Calculated properties

Crystal  Symmetry  System  Functional  Average DOS within approximately ±0.4 eV of the Fermi level [states/eV per atom]
LaScZn4  F-43m  neutral Zn vacancy, 24-atom cell  PBEsol  0.737
tetragonal CuSrO<sub>2</sub>  -  substitutional W on the Cu site, 1 out of 8  r2SCAN  0.176